DFT results

r2SCAN meta-GGA run on Na2LiAg2AuC6 in #5 finished: average distance from Ag to its 2 nearest neighbors = 2.034 angstrom